First-principles data

formula  space group  system  functional  remark  result
TiSi<sub>2</sub>O<sub>6</sub> with an amorphous structure  -  one NH3 molecule, at one cell's bottleneck, in a ring of 3 Ti, 6 Si and 9 O atoms, centred 2.25 Å from the nearest atom of the undisturbed glass, closest contact H to O 1.79 Å  PBE0-D3(BJ) on r2SCAN+rVV10 geometries  not checked against measurements; a learned potential made the glass; bonds of the glass change; counted from a lower form of the glass; a lower path may be missing  bottleneck energy of the easiest permeation path through the glass, relative to the permeant in vacuum 0.35 eV; diffusion activation energy E<sub>D</sub> (maximum along the most favourable pathway through the glass, measured from the most stable site) 1.69 eV
amorphous oxide with a metal composition of In:Ga:Zn = 1:3:6  -  O atom (bonded to 1 In, 1 Ga and 1 Zn at 1.82 to 2.06 Å) (the 3rd highest in coupling of 3 such), melt-quench model no. 7, without defects  HSE06 on r2SCAN geometries  such values missed their lab check; a learned potential made the glass  electric quadrupole coupling constant C_Q of the O-17 nucleus 5.17 MHz
Al_Zr near the a-ZrO<sub>2</sub>/a-Al<sub>2</sub>O<sub>3</sub> interface  -  4.7 Å deep in the a-ZrO<sub>2</sub> layer measured from interface 1, bonded to 6 O  TASK  one site in one model; the glass itself may hold the carrier; involves a charge at which the stack's own anions bond to each other; not converged with the cell's size; the same calculation in HSE06 missed its lab check  (+1/-1) charge transition level above the VBM of amorphous ZrO<sub>2</sub> 0.26 eV
an α-In2Se3-type monolayer of In2SSe2 (Se-In-S-In-Se from the bottom)  -  relaxed from a polar start, fourfold metal below and sixfold above  r2SCAN+rVV10  not checked against measurements  VBM at Γ relative to the vacuum level above -6.748 eV; conduction band minimum at Γ relative to the top vacuum level -5.466 eV
beta-Si<sub>3</sub>N<sub>4</sub>  -  titanium-carbon pair (Ti<sub>Si</sub>–C<sub>Si</sub>), net magnetization 1 μB (q = +1), 0 μB (q = 0), metastable geometry for q = +1  HISS  such values missed their lab check  relaxation energy in charge state +1, from the equilibrium geometry of charge state 0 0.84 eV; Huang–Rhys S of the final charge state +1 after a vertical transition at the geometry of charge state 0 13; effective phonon energy ħΩ in charge state +1, along the +1/0 configuration coordinate 58 meV; relaxation energy in charge state 0, from the equilibrium geometry of charge state +1 0.97 eV; Huang–Rhys S of the final charge state 0 after a vertical transition at the geometry of charge state +1 13; effective phonon energy ħΩ in charge state 0, along the +1/0 configuration coordinate 66 meV
bare wurtzite ZnO(10-10)  -  reaction BCl3 → BCl2* + Cl* (dissociative adsorption), 1.34 nm² cell  rev-vdW-DF2//r2SCAN+rVV10  r2SCAN+rVV10 missed its lab check on barriers  forward barrier from the adsorbed state 0.04 eV; energy of the transition state with respect to the infinitely separated reactants -2.28 eV; E<sub>a</sub> (reverse) 0.39 eV
amorphous oxide with a metal composition of In:Ga:Zn = 1:4:1  -  O atom (neighbours Ga at 1.96 Å (which has 5 O), Ga at 1.96 Å (5 O), In at 2.22 Å (5 O)), pristine, quenched model 1, 1 eV broadening, energies calibrated against the measured ZnO peak  r2SCAN with a full core hole  such values missed their lab check; a learned potential made the glass  O K-edge absorption onset at a cross section of 0.25 Mb 531.62 eV; absorption-weighted mean photon energy ⟨E⟩ at the O K edge from 528 to 548 eV 538.40 eV; photon energy of the 1st of 3 absorption maxima at the oxygen K edge 533.8 eV; O K-edge NEXAFS peak energy (2nd peak out of 3) 537.6 eV; photon energy at the 3rd of 3 O K-edge absorption maxima 538.9 eV
CHC adsorbed on Ir(111) precovered with 3.9 C per nm²  -  1.03 nm² cell  rev-vdW-DF2  the layer rearranges into a higher form than its reference, and a lower one may exist; the search may have missed a lower arrangement of the layer  net charge of the adsorbed species by Bader analysis -0.37 e; work function change upon adsorption, ΔΦ -0.38 eV; highest harmonic vibrational frequency of the adsorbate 3165 1/cm
gas-phase protolysis Nb((CH3)3CN)(N(CH3)2)3 + (CH3)3CNH2 → Nb((CH3)3CNH)((CH3)3CN)(N(CH3)2)2 + HN(CH3)2  -  -  ωB97X-D3(BJ)  -  Nb–N interatomic distance for the bond that reacts in the first reactant 2.00 angstrom; MBO of the reacting Nb–N bond in reactant 1 0.85; Hirshfeld partial charge on the Nb atom of the first reactant 0.78 e; d(H–N) of the reacting bond in the second reactant 1.02 angstrom; Mayer bond order of the second reactant's reacting hydrogen–nitrogen bond 0.99
a-In-Zn-O (cation ratio In:Zn = 1:5)  -  O atom (bonded to 4 Zn; 3.29 Å from the defect) at an O vacancy (charge 0; the missing O was bonded to 1 In and 3 Zn; nearest metals In at 2.1 Å, Zn at 2.2 Å, Zn at 2.5 Å, Zn at 2.7 Å and Zn at 3.1 Å)  r²SCAN  not checked against measurements; a learned potential made the glass; it may ionize in a larger cell; with the core hole its sign may differ  O 1s binding energy shift in the initial-state approximation, relative to the O mean in the pristine film 0.06 eV; O 1s binding energy shift without final-state effects, relative to the same atom in the absence of the defect 0.23 eV
adsorbate-free cubic-phase TaN(100) with structural distortion  -  surface N atom (bonded to 4 Ta, and to Al of the adsorbate; 0.2 Å above the adsorbate-free surface's top heavy atom) beside intact adsorbed AlMe2Cl, adsorbed at a surface density of 0.65 × 10¹⁴ per cm²  PBEsol ΔSCF on r2SCAN+rVV10 geometries  its lab check passed, but had no case like this; the thin slab distorts; the surface is metastable, as it has a lower form; the slab is probably too thin, so it may be 0.4 eV off  binding energy of the N 1s photoemission line (zero at the Fermi level, calibrated using one measured line) 397.99 eV; N 1s CLS relative to the substrate component -0.65 eV
a 6-atom Ti cluster on bare monoclinic HfO2(-111)  -  unreacted with the surface  rev-vdW-DF2  the same calculation in r2SCAN+rVV10 missed its lab check; rests on an intact structure that is metastable against reacting with the surface; the flat form isn't level  energy of the heaped or upright form relative to the flat-lying form -1.02 eV
ZrSiO<sub>4</sub>  I4<sub>1</sub>/amd  vacancy on the oxygen sublattice (V<sub>O</sub>), charge +1, spin 1/2, about Cs symmetry, nucleus: O with 1 Si at 1.61 Å and 2 Zr at 2.23 to 2.24 Å, 1.61 Å from the atom with the most spin  HSE  this charge is never the stable one  p-orbital spin population in the atom's PAW sphere 0.060 electrons
fluorinated α-Al2O3(0001), with 15.3 F per nm²  -  ligand transfer F* + SiH2Cl2 → Cl* + SiH2FCl, which hands Cl to a top Al atom (originally bonded to 3 O and 3 F), 1.37 nm² cell  r2SCAN+rVV10  -  transition-state Bader charge of the reacting F atom -0.93 e; transition-state Bader charge of the reacting Si atom 2.92 e; transition-state Bader charge of the reacting Cl atom -0.74 e
substitutionally Ru-doped Σ5 (310)[001] symmetric tilt GB in fcc Cu  -  coverage of 1 Ru per 0.20 nm² of grain boundary, strained in tension perpendicular to the boundary at 0 K without Poisson contraction, 40-site bicrystal supercell with a smallest lateral dimension of 3.6 Å and boundaries separated by 12 Å  r²SCAN  -  mean in-plane stress at the peak normal stress, tension positive 13.2 GPa; shear stress τ on the boundary plane at maximum σ<sub>n</sub> 0.0 GPa
monoclinic ZrO<sub>2</sub>  P2<sub>1</sub>/c  vanadium replacing zirconium, total spin moment of 0 μB in the +1 charge state and 1 μB in the 0 charge state  r2SCAN + one-dimensional multiphonon theory with HSE06 coupling  from an extrapolated curve; other routes probably dominate; such values missed their lab check badly, and real capture can be far faster  direct multiphonon-emission cross section for conduction-band electron capture at room temperature, q = +1 4.9e-21 cm²
glassy In<sub>2</sub>O<sub>3</sub>  -  O atom (bonded to 4 In at 2.17 to 2.31 Å), melt-quench model no. 6, without defects  r²SCAN  such values missed their lab check; a learned potential made the glass  electric quadrupole coupling constant C_Q of the O-17 nucleus -1.79 MHz; quadrupolar asymmetry 0.44
gas-phase ion-pair formation e⁻ + BCpMe2 → BMe2⁺ + Cp⁻ + e⁻  -  -  r2SCAN-D4//ωB97X-D3(BJ)  not checked against measurements  0 K thermochemical threshold energy 7.79 eV
a shorted capacitor of polar (Pca21) ZrO2 (001) between Ti-ended TiN(111) electrodes  -  10 cation planes thick, rock-salt TiN strained to fit the film, abrupt single-domain model, polarization counted from cubic fluorite  r2SCAN+rVV10  not checked against measurements  lower principal epitaxial strain of the electrode on the film (tensile positive) 1.7 %; major principal strain imposed on the electrode to fit the film (positive in tension) 1.9 %
otherwise H-saturated Ge(001)(2×1)  -  reaction I* + H* → HI(g) (recombinative desorption) at neighbouring atoms of two dimers in one row (Ge-I and Sn-H), cell cross-section 2.56 nm² parallel to the surface  RPBE//r2SCAN+rVV10  not checked against measurements  reaction energy to the separated products 1.47 eV
wurtzite AlN  P63mc  Cr on Al's site, charge +1, spin 1, about C3v symmetry, nucleus: Al with 4 N at 1.87 to 1.94 Å, 3.07 Å from the atom with the most spin, mean of 3 alike  DD-PBE0 on HSE06 geometries  the isotropic part lacks core polarization  isotropic component of the aluminum-27 hyperfine interaction 8.07 MHz; ²⁷Al anisotropic hyperfine constant b (A∥ = a + 2b) 1.06 MHz
rhombohedral AlLaO<sub>3</sub>  R-3c  hafnium-calcium pair (Hf<sub>Al</sub>–Ca<sub>La</sub>), minimum-energy configuration at every charge state  DD-r2SCAN  rough, as the host's stress is far from linear; depends on the cell's size; not checked against measurements  lowest eigenvalue of the elastic dipole tensor in charge state 0 (positive for lattice expansion) 7.5 eV; median of the three elastic dipole tensor eigenvalues for the defect with charge 0 (positive when the crystal tends to expand) 15.7 eV; largest principal value of the elastic dipole tensor in charge state 0 (positive for lattice expansion) 28.7 eV
the transition state for diffusion of B into the Si-terminated tetragonal WSi2(112) surface  -  1.2 B atoms/nm², between its most stable site up to 2.15 Å deep and that 2.15 to 4.3 Å deep  rev-vdW-DF2  the saddle leads to a state with a displaced host atom  greatest distance moved by a host atom 2.60 angstrom; E<sub>strain</sub>(host) 2.63 eV
α-quartz SiO<sub>2</sub>(0001) with a surface concentration of geminal silanols of 9.7 × 10¹⁴ cm⁻²  -  ordered monolayer of the silanetriol C6H3F5O3Si (O-H* + R-Si(OH)3 → O-Si(OH)2R* + H2O, R = pentafluorophenyl), surface density 3.25 molecules per nm², 2 in each cell  optB88-vdW on rev-vdW-DF2 geometries  this kind of calculation missed its lab check; such changes were mostly too negative; the silanes aren't cross-linked; includes a rearrangement of the surface  work function change upon coating (vacuum level shift, no band bending) 0.34 eV